* Mo₂SnSe₄Te₂ in No. 8: r2SCAN+rVV10 formation energy per atom -0.33 eV atom⁻¹
* Co₂Ir₅SiGe₃ in No. 156: DFT-PBEsol formation energy per atom -0.07 eV atom⁻¹
* In₃AgSb₂Se₂ in No. 115: LAK (remark: doubtful: it includes the strain energy of another functional's geometry) formation energy per atom -0.42 eV atom⁻¹
* Rb₂O₈IBr in No. 119: MACE-MPA-0+D3(BJ) (machine-learned potential) formation energy per atom -0.84 eV atom⁻¹
* GaAs₃Sb₄Se₄Te₈ in No. 6: PET-OMAD-S+D3(BJ) (machine-learned potential) formation energy per atom -0.14 eV atom⁻¹
* Pd₈MoV in No. 83: DFT-PBEsol formation energy per atom -0.17 eV atom⁻¹
* InSrBaSbO₆ in No. 216: hybrid DFT (HSE06) (remark: doubtful: it includes the strain energy of another functional's geometry) formation energy per atom -2.23 eV atom⁻¹
* MnFeCo6Ga4 in I4/mmm: DFT (r2SCAN) (remark: doubtful: it includes the strain energy of another functional's geometry) formation energy per atom -0.23 eV atom⁻¹
* Ge3TeSSe4 in P3m1: PET-MAD-S 1.6 (machine-learned potential) (remark: doubtful: it includes the strain energy of another functional's geometry) formation energy per atom -0.10 eV atom⁻¹
* Pd₈PtMg₃ in No. 166: DFT (r2SCAN) formation energy per atom -0.31 eV atom⁻¹
* MnFe8Pt3Pd4 in P4mm: DFT-PBEsol formation energy per atom -0.04 eV atom⁻¹
* Ru₃WTi₂Si₃ in No. 38: DFT (r2SCAN) formation energy per atom -0.67 eV atom⁻¹
* Pt2RhCo4Ni in P4/mmm: MACE-MPA-0 (machine-learned potential) formation energy per atom -0.03 eV atom⁻¹
* VSi in No. 225: hybrid DFT (HSE06) (remark: doubtful: it includes the strain energy of another functional's geometry) formation energy per atom -0.02 eV atom⁻¹
* SnCu₂SiF₁₂ in No. 2: DFT (r2SCAN) formation energy per atom -2.57 eV atom⁻¹
* Sn₂Ni₂NbY in No. 160: DFT (r2SCAN) formation energy per atom -0.57 eV atom⁻¹